DFT (r2SCAN) predicts that Zr3FeAl3Ge2 (P-62m) has a D_calc of 6.03 g/cm³, an energy of cohesion of 5.10 eV per atom and a density of states at the Fermi level of 0.461 per eV per atom.
a learned potential, which relaxed it where DFT didn't gives Lu2OsCF2 (Immm) a relaxed volume (MLIP only) of 14.06 Å^3/atom, a MLFF formation energy at the MLFF-optimized geometry of -2.127 eV per atom and an energy relative to competing phases after MLIP-only relaxation of 117 meV per atom.